Simulation summary

According to r²SCAN, the Pt-Cu compound PtCu4 (I4/m) has a mean Bader charge (Pt) of -0.73 e and a mean Bader charge (Cu) of 0.18 e.
According to r2SCAN shifted to the HSE06 gap, Li2Ca4Si4O13 (P-1) has an onset of direct absorption at 1 per μm of 6.98 eV, a calculated onset above band gap of 0.69 eV, an onset of direct absorption at 10 per μm of 7.93 eV, a direct absorption at 589 nm of 0.00 per μm and an efficiency of an ideal solar cell 0.5 μm thick by direct absorption of 0.0 %.
At the r²SCAN level, La2NiSn3 (Cm) shows a field gradient Vzz (Ni) of 1.73 ×10²¹ V/m², a field gradient's asymmetry (Ni) of 0.05, a quadrupole coupling size (Ni) of 6.76 MHz and a highest NQR line (Ni) of 3.38 MHz.
According to r²SCAN, the Ta-Nb-Sn compound Ta4NbSn2 (R-3m) has a resistivity times mean free path along worst axis of 19.9 ×10⁻¹⁶ Ω m².
At the r²SCAN level, BaSiO3 (P2_1/c) shows a volume of 15 Å³/atom.
At the r²SCAN level, the Mg-Rh-Sn compound Mg2Rh3Sn2 (R-3m) shows an interband ε2 (0.5 eV) of 39, an interband ε2 (0.75 eV) of 15, an interband ε2 (1 eV) of 20, an interband ε2 (1.25 eV) of 21, an interband ε2 (1.5 eV) of 17 and an interband ε2 (2 eV) of 15.
According to r2SCAN+rVV10, C13H10BrF3N2O2 (P-1) has an electron density of states mass of 5.0 m_e, an effective density of conduction states at 300 K of 2.8e+20 per cm³, a distance to the next conduction band of 0.17 eV, a hole mass of 5.4 m_e, a hole density of states mass of 5.5 m_e and an effective density of valence states at 300 K of 3.2e+20 per cm³.
According to r²SCAN, Sc6P3TeS2 (C2/m) has an elastic constant (C44) of 87.7 GPa, an elastic constant (C55) of 57.6 GPa, an elastic constant (C66) of 52.4 GPa, an elastic constant (C15) of 18.1 GPa, an elastic constant (C25) of -7.1 GPa and an elastic constant (C35) of -6.4 GPa.